Simulation summary

1. CaFeAgP in P4/nmm: DFT-r2SCAN (remark: With all its spins parallel, the crystal lies 80 meV per spin above this order in r2SCAN, which is far less than in the model. So its spins don't follow the model, and none of these values can be relied on) slowest spin-wave velocity vsw 35 km/s
2. Na5HgS3 in C2/c: DFT-r2SCAN principal component of the electric field gradient at the mercury site -10.5 ×10²¹ V/m², EFG asymmetry (Hg) 0.71, absolute value of the nuclear quadrupole coupling constant of mercury 98.1 MHz, highest NQR transition frequency for Hg 53.0 MHz